Calculated properties

rev-vdW-DF2 run on bare Cu(111) substrate, ordered monolayer of the amine C4H11N (R-NH2 → RNH2*, R = butyl), 4.55 molecules per nm², 1 per cell (remark: not checked against measurements) finished: grafting energy per molecule from the vapour onto the ungrafted surface (favourable when negative) = -0.84 eV, energy change per unit area on reaction of the gas with the uncoated surface (negative if energy is released) = -3.8 eV/nm², work function Φ of the uncoated substrate = 5.07 eV
optB88-vdW on rev-vdW-DF2 geometries run on pristine (001) facet of monoclinic-phase HfO2, ordered monolayer of the alcohol C4H10O (R-OH → RO* + H*, R = butyl, H* on a surface anion), 2.53 molecules per nm², 2 per cell (remark: not checked against measurements) finished: grafting energy per molecule from the vapour onto the ungrafted surface (favourable when negative) = -2.61 eV